Computed values

Q: What does TASK give for Sc₆Zn₇ in R3̄m?
A: The density of states N(E) averaged over approximately E_F ± 0.4 eV is 0.795 states/eV per atom.

Task: estimate the SevenNet-l3i5 (machine-learned potential) result for Zn₉Te₂SeC₉ in P6̄2m.
Answer: cell volume per atom 14.1 Å³/atom